* stannite-type Cu2HgSnSe4, I dopant on a Se site, substitution level 1/16: hybrid DFT (HSE06) theoretical largest eigenvalue gap in the neighborhood of the Fermi level 0.242 eV, theoretical electronic gap between occupied and empty levels 0.000 eV [measured: undoped Cu2HgSnSe4 (stannite, I-42m): band gap = 0.17 eV (300 K, direct)]
* tetragonal NiZnGa in P42/mmc: DFT-PBEsol bulk modulus 120 GPa
* hexagonal Sb2Te, Se dopant on a Te site (3-fold site), Se doping level: 16.7%: r²SCAN+D3(BJ) unit cell dimension a 4.285 Å, c-axis length 17.66 Å, average distance from the dopant site to its 3 nearest neighbors 2.847 Å, per-atom volume change ΔV/V0 -1.634 %
* cubic FeZn6 in Fm-3m: DFT-PBEsol DOS within ~0.4 eV of EF 0.338 states/eV per atom, spin polarization near the Fermi level 12.31 %, largest local spin magnetic moment μ_spin 1.244 μB
* Cs2KI3 in P-3m1, (10-10) surface, 13.6 Å film: HSE12 (remark: doubtful: it includes the strain energy of another functional's geometry) specific surface energy 0.19 J/m^2
* rhombohedral B5SbAs4(11-20) surface in R3m, film thickness 6.9 Å: DFT (r2SCAN) average nearest-neighbour interatomic distance 2.049 Å, film thickness measured between the outermost atomic centers 6.198 Å, minimum atomic pair distance r_min 1.996 Å
* hexagonal KCrO2(11-20) surface in P63/mmc, film thickness 4.6 Å: DFT-PBEsol (remark: not the ground state) work function 2.10 eV
* tetragonal ordered Ba0.5Ca0.5Te2 in P4/nbm, Sr dopant on a Ca site, substitution level 1/8: DFT (LDA) (remark: doubtful: it includes the strain energy of another functional's geometry) substitutional energy -0.24 eV